amorphous Al2O3 with 7.2 F per nm², surface Al atom (bonded to 2 F and 3 O, and to Cl of the adsorbate; 3.3 Å below the adsorbate-free surface's top heavy atom) beside intact adsorbed TiCl4, coverage 0.90 per nm² by r²SCAN ΔSCF on r²SCAN+rVV10 geometries (remark: its lab check passed, but had no case like this; one small patch, and a learned potential made the glass; the surface is metastable, as it has a lower form; partly dissociated, with a bond stretched by over 18%; a bond of the surface opens) -> E<sub>B</sub>(Al 2p3/2) − E<sub>B</sub>(substrate Al 2p3/2) 0.49 eV, initial-state Al 2p3/2 chemical shift referenced to the substrate signal 0.52 eV, relaxation contribution to the Al 2p3/2 chemical shift with respect to the substrate peak -0.03 eV